DFT results

crystal & space group & functional & remark & static dielectric constant & experimental value \\
\hline
MoSe2 & #187 & r2SCAN and r2SCAN+rVV10 & - & 11.4 & MoSe2 (P63/mmc): static permittivity 20 (in the basal plane) \\
Al3B4EuO12 & #5 & r2SCAN and HSE06 & - & 11.1 & - \\
AgCuS & #62 & DFT-r2SCAN & - & 16.0 & - \\
Cs2S3 & Cmc21 & r2SCAN and r2SCAN+rVV10 & - & 6.9 & - \\
FeO12P3SrTi & #161 & r2SCAN+U and HSE06 & has imaginary modes & 12.9 & - \\
mixed-valence perovskite AuCsI3 & - & r2SCAN and r2SCAN+rVV10 & - & 16.0 & - \\
Ca4N4Ti & #2 & DFT-r2SCAN & - & 15.7 & - \\
SnB4O7 & Pmn21 & DFT-r2SCAN & - & 18.9 & - \\
Na4O5U & #87 & DFT-r2SCAN & - & 10.7 & - \\
Ba2S6ScTa & #14 & DFT-r2SCAN & - & 94.4 & - \\
Sr2CoMoO6 & P-1 & r2SCAN+U and HSE06 & - & 24.4 & - \\
monoclinic Ga2S3 & - & DFT-r2SCAN & - & 9.3 & Ga2S3 (γ, F-43m): static permittivity 7.5 (298 K, infrared reflectivity) \\